Computed values

gaseous C2H3, name: vinyl radical
functional: ωB97X-D3(BJ)
Hirshfeld charge of the CH group: -0.01 e
Hirshfeld charge of the CH<sub>2</sub> group: 0.01 e
CH group Hirshfeld spin population: 0.89
CH<sub>2</sub> group Hirshfeld spin population: 0.11

gaseous C2H3⁻, singlet, anion of: vinyl radical
functional: ωB97X-D3(BJ)
Hirshfeld charge of the CH group: -0.62 e
Hirshfeld charge of the CH<sub>2</sub> group: -0.38 e

gaseous c-C5HF7⁻, doublet, anion of: 1,3,3,4,4,5,5-heptafluorocyclopentene
functional: ωB97X-D3(BJ)
Hirshfeld charge of the CH group: -0.21 e
minimum Hirshfeld atomic charge among C atoms with no attached H: -0.13 e
most positive Hirshfeld partial charge on any carbon atom not bound to hydrogen: 0.09 e
lowest Hirshfeld (stockholder) charge at any one fluorine centre: -0.15 e
highest net charge on an individual fluorine atom from Hirshfeld population analysis: -0.09 e
CH group Hirshfeld spin population: 0.30

gaseous HC3N⁻, doublet, anion of: cyanoacetylene
functional: ωB97X-D3(BJ)
Hirshfeld charge of the CH group: -0.33 e
minimum Hirshfeld atomic charge among C atoms with no attached H: -0.27 e
most positive Hirshfeld partial charge on any carbon atom not bound to hydrogen: -0.01 e
Hirshfeld charge on N: -0.40 e
CH group Hirshfeld spin population: 0.50
lowest Hirshfeld spin population on one C atom that bears no H: 0.07

gaseous CF2=CH⁺, triplet, cation of: 2,2-difluorovinyl radical
functional: ωB97X-D3(BJ)
remark: a ground state's spin is unsure
Hirshfeld charge of the CH group: 0.41 e
net Hirshfeld charge on the carbon atom carrying no hydrogen atoms: 0.37 e
Hirshfeld partial charge on each fluorine atom: 0.11 e
CH group Hirshfeld spin population: 1.49
Hirshfeld N<sub>α</sub> − N<sub>β</sub> for the C atom bearing no H: 0.32
spin population (Hirshfeld) of each fluorine atom: 0.11